Task: estimate the r2SCAN on HSE06 geometries result for the Ta interstitial in beta-Si₃N₄ (charge -2, spin 1/2, about C1 symmetry, nucleus: Ta with 5 N at 2.39 to 2.69 Å and 3 Si at 2.46 to 2.70 Å, part of the defect and with the most spin) (remark: transition-metal guests' couplings missed their lab check; a lower, rearranged state exists; the orbital term is left out, and may be large; the isotropic part lacks core polarization; in a test radical the isotropic part was over 25% off the all-electron value).
Answer: axial ¹⁸¹Ta hyperfine coupling b (A∥ = a + 2b) -7.19 MHz